K3Pu2ZrSe6 in C2/m; r2SCAN+rVV10; electronic density of states at the Fermi level N(EF) 0.46 per eV per atom
ZnScCrO4 in Imma, #74; r2SCAN+U; main component Vzz of the EFG tensor at Zn -0.39 ×10²¹ V/m²; Zn-site field-gradient asymmetry parameter 0.32; magnitude of the Zn quadrupole coupling constant 1.15 MHz; highest zero-field quadrupole resonance frequency of the Zn nuclei 0.338 MHz; main component Vzz of the EFG tensor at Sc -2.10 ×10²¹ V/m²; Sc-site field-gradient asymmetry parameter 0.77
Mg3FeO4 in C2/m, #12; r2SCAN+U; computed direct band gap 3.14 eV
Ho2CuB4O10 in P21/c; DFT-r2SCAN; 46 component of the elastic stiffness tensor in Voigt notation -0.4 GPa
TiCoPtAl in F-43m, #216; DFT-r2SCAN; volume-specific absorption cross-section σ_abs/V of a small sphere in H₂O (400–700 nm) 8.1 μm²/μm³; volume-specific absorption cross-section σ_abs/V of a small sphere in H₂O (700–1350 nm) 2.9 μm²/μm³
PbLu2Br2 in R-3m; DFT-HSE06; computed VBM–CBM gap 0.29 eV
Tl2EuP2S7 in P-1; r2SCAN+rVV10; P–S nearest-neighbor distance 2.01 Å; Eu–S nearest-neighbor distance 2.88 Å; Tl–S nearest-neighbor distance 3.17 Å
Pt3BBi in C2/m, #12; DFT-r2SCAN; real part of the dielectric constant at a wavelength of 633 nm 0.29; ε″(633 nm) 25
SrAgIn2 in Cmcm, #63; DFT-r2SCAN; volume-specific absorption cross-section σ_abs/V of a small sphere in H₂O (400–700 nm) 15 μm²/μm³; volume-specific absorption cross-section σ_abs/V of a small sphere in H₂O (700–1350 nm) 5.1 μm²/μm³
BaNiIn6 in P4/mmm, #123; DFT-r2SCAN (remark: metallic, and in good metals electrons carry most of the heat); Pugh's ductility index (B/G) 1.95; speed of longitudinal sound waves 3.54 km s⁻¹; shear-wave speed cs 1.95 km s⁻¹; mean sound velocity vm 2.18 km s⁻¹; characteristic Debye temperature Θ 220 K; κph,min 0.48 W/mK
Li8ThO6 in R-3; DFT-r2SCAN; formation energy from the elements -2.37 eV/atom
Sr2Sc2Bi2As in I4/mmm, #139; r2SCAN+rVV10; volume-specific absorption cross-section σ_abs/V of a small sphere in H₂O (400–700 nm) 13 μm²/μm³; volume-specific absorption cross-section σ_abs/V of a small sphere in H₂O (700–1350 nm) 5.4 μm²/μm³